Formula; Method; Remark; Result
reaction Al(N(CH3)2)2* + TiCpCl3* → Al(N(CH3)2)2Cl* + TiCpCl2* on Al-terminated γ-TiAl(110); harmonic transition-state theory on r2SCAN+rVV10//rev-vdW-DF2; "the same calculation in rev-vdW-DF2 missed its lab check on barriers; the energy of spin polarization is rev-vdW-DF2's; close to its periodic image, so may depend on the cell's size; may be too high, as its change with spin is borrowed; the slab's lower magnetic state isn't used"; log10 of the site-normalized backward rate constant in s⁻¹ at unit coverages, 300 °C 3.5
H₂_ad → 2 H_ad on Rh(111); harmonic transition-state theory on r2SCAN+rVV10//rev-vdW-DF2; "the same calculation in rev-vdW-DF2 missed its lab check on barriers; it probably has a faster way to split; the slab's lower magnetic state isn't used"; "log10 of the site-normalized backward rate constant in s⁻¹ at unit coverages, 300 °C 8.5; log10 of the reaction probability per gas-surface collision at 300 °C 0.0"
the reaction SiH2F2* → SiH2F* + F* on Ru(0001); harmonic transition-state theory on RPBE//rev-vdW-DF2; "the path may rise further; it probably has a faster way to split; only an estimate, as no saddle converged; a reactant or product has no intact minimum"; log10 of the site-normalized backward rate constant in s⁻¹ at unit coverages, 300 °C 4.7
elementary step Mo(PF₃)₅* + * → Mo(PF₃)₄* + PF₃* on Si-terminated Mo₃Si(110); harmonic transition-state theory on r2SCAN+rVV10//rev-vdW-DF2; the same calculation in rev-vdW-DF2 missed its lab check on barriers; log10 of the site-normalized backward rate constant in s⁻¹ at unit coverages, 300 °C -3.3
surface dissociation of adsorbed Cl₂ to 2 adsorbed Cl atoms on the silicon-terminated (111) facet of CoSi₂; harmonic transition-state theory on optB88-vdW//rev-vdW-DF2; "the same calculation in rev-vdW-DF2 missed its lab check on barriers; no saddle, as the path falls straight to the products; a reactant or product has no intact minimum"; log10 of the site-normalized backward rate constant in s⁻¹ at unit coverages, 300 °C -13.8
SiF₃(ads) → SiF₂(ads) + F(ads) on Si-terminated TaSi₂(101̄2); harmonic transition-state theory on r2SCAN+rVV10//rev-vdW-DF2; "the same calculation in rev-vdW-DF2 missed its lab check on barriers; a lower minimum than the products' lies just after the saddle"; log10 of the site-normalized backward rate constant in s⁻¹ at unit coverages, 300 °C 13.1
loss of one H atom from adsorbed W(OH)F₄ to the surface, forming WOF₄* and H*, on Si-terminated WSi₂(112) in the tetragonal phase; harmonic transition-state theory on RPBE//rev-vdW-DF2; a lower minimum than the products' lies just after the saddle; log10 of the site-normalized backward rate constant in s⁻¹ at unit coverages, 300 °C -3.2
reaction cyclo[CH2CH2CH2CH2CHCH]* → cyclo[CH2CH2CH2CHCHCH]* + H* on Si-terminated C49-TiSi2(021) (axes a < c < b); harmonic transition-state theory on optB88-vdW//rev-vdW-DF2; "the same calculation in rev-vdW-DF2 missed its lab check on barriers; the surface itself rearranges"; log10 of the site-normalized backward rate constant in s⁻¹ at unit coverages, 300 °C 6.1